First-principles data

formula; system; functional; remark; result
aqueous NbO(OH)₂-ONbO(OH)₂ + H₂O₂ reaction (Nb–O cleaved, etchant O–O bond preserved, Nb₂O₅ cluster model); 3 additional explicit water molecules, 1 M etchant, pathway in which the metal first binds the incoming group; ωB97M-V/C-PCM//B3LYP-D4; "this method missed its lab check; another path, with a much lower barrier, may be taken instead; rough, as its top isn't a saddle; the metal has fewer neighbors than in many solids, so may react far more easily than its film; the metal may hold too few waters; ωB97M-V's barriers on metals are below measured ones; forms with a further bridge, which can be much lower, were left out"; "ΔG‡ at 25 °C (maximum rise in G from the reactants or any prior minimum) 44.8 kJ mol⁻¹; log10 of the reaction rate per bond in 1/s from the Eyring equation at 25 °C with 1 M etchant 4.9"
aqueous Si-Si bond oxidation by H₂O₂ with added NH₃ in the Si(SiH₃)₃-SiH₃ cluster used to model silicon; +3 explicit H2O, [preassociated etchant] = 1 M, stepwise oxidation; LC-ωPBE-D3(BJ)/SMD//B3LYP-D4; this method missed its lab check; "ΔG‡ at 25 °C (maximum rise in G from the reactants or any prior minimum) 98.8 kJ mol⁻¹; base-10 logarithm of the per-bond Eyring rate in s⁻¹ at 25 °C and a pre-associated etchant concentration of 1 mol L⁻¹ -4.5"